Re migration along the Σ5 (310)[001] symmetric tilt grain boundary in fcc Ir was studied in RPBE (remark: the same calculation in r2SCAN missed its lab check), where its energy barrier for migration along [001] of the pair formed by Re on an Ir site and an Ir vacancy equals 1.72 eV, its energy barrier for migration along [1$\bar{3}$0] of the pair formed by Re on an Ir site and an Ir vacancy equals 2.16 eV and its Re interstitial/interstitialcy migration energy, [001] direction equals 0.74 eV.